| compound | symmetry | system | theory | lattice thermal conductivity along the c axis at 300 K (BTE, HSE06) [W m-1 K-1] |
|---|---|---|---|---|
| orthorhombic Bi₂CsRb | P2₁2₁2₁, No. 19 | temperature: 300 | HSE06 hybrid DFT | 0.15 |
| Ca2Te7O16 | C2 | temperature: 300 | HSE06 hybrid DFT | 0.82 |
| triclinic O₅SbTa | P1̄, No. 2 | temperature: 300 | HSE06 hybrid DFT | 19.48 |
| Na2PtO2 | Immm | temperature: 300 | HSE06 hybrid DFT | 7.12 |
| LiGeAsO5 | P-1 | temperature: 300 | HSE06 hybrid DFT | 11.25 |
| hexagonal MgO₃Zn₂ | P6₃mc, No. 186 | temperature: 300 | HSE06 hybrid DFT | 28.70 |
| cubic Al₆BrFNa₄O₂₄Si₆Tl₄ | P23, No. 195 | temperature: 300 | HSE06 hybrid DFT | 1.18 |
| monoclinic AgLaO₆TeZn | P2₁, No. 4 | temperature: 300 | HSE06 hybrid DFT | 1.58 |